Simulation summary

Task: estimate the LAK on r2SCAN geometries result for an O atom (bonded to 3 In at 2.04 to 2.59 Å) in amorphous InGaZnO4 (cooled at 3 K/ps) (defect-free, quenched sample 1) (remark: such values missed their lab check; a learned potential made the glass).
Answer: oxygen-17 quadrupolar coupling C_Q 4.72 MHz

Task: estimate the DD-PBE0 on HSE06 geometries result for N on the O site (N_O) in ferroelectric orthorhombic HfO₂ (charge 0, spin 1/2, on the O site with 3 Hf at a mean 2.10 Å, about C1 symmetry) (remark: the electron may be partly the host's own).
Answer: integrated spin density summed over all Hf sites -0.01 electrons, integrated spin density summed over all N sites 0.83 electrons and integrated spin density summed over all O sites 0.18 electrons

Task: estimate the HSE06 result for F at an interstitial site (Fᵢ) in alpha-quartz SiO₂ (P3₂21) (charge 0, spin 1/2, about C1 symmetry, nucleus: Si with 4 O at 1.60 to 1.68 Å, 1.68 Å from the atom with the most spin) (remark: the isotropic part lacks core polarization).
Answer: Fermi-contact hyperfine coupling a for silicon-29 30.4 MHz and silicon-29 dipolar hyperfine coupling constant (A∥ − A_iso)/2 -0.63 MHz

Task: estimate the HSE06 on r2SCAN geometries result for an ordered alloy with C on 1 of 32 Si sites in Si (Fd-3m) (neutral Si31C cell of symmetry I-43m, in shear on (111) along [11-2], other stresses relaxed) (remark: on a coarse k-mesh that may miss the band edges).
Answer: bandgap between the highest occupied and lowest unoccupied states at the maximum of the r2SCAN stress–strain curve (zero if the guest species contributes free carriers) 0.00 eV

Q: What does optB88-vdW//rev-vdW-DF2 give for the reaction Ru(dmbd)* + O* → Ru(CH3C(CH2)C(CH2)CH2)* + OH* on Ru(10-15) (dmbd: 2,3-dimethylbutadiene) (remark: the same calculation in rev-vdW-DF2 missed its lab check)?
A: The ETS − EIS, with the reactants adsorbed separately as the initial state is 1.52 eV.

Task: estimate the r2SCAN+rVV10 result for the added Mo atom (originally bonded to 4 Mo) on Mo(110) with an adatom (1.75 nm² cell).
Answer: Bader charge q of the molybdenum atom -0.08 e and smallest bond length linking the molybdenum atom to the surface 2.39 angstrom

Q: What does RPBE give for the ruthenium-containing Σ = 5 (001) twist boundary in face-centred cubic Cu (1.56 solute atoms per nm²) (remark: the same calculation in r2SCAN missed its lab check)?
A: The minimum segregation energy over all sites, relative to the most stable bulk Cu site (negative if bound) is 0.03 eV.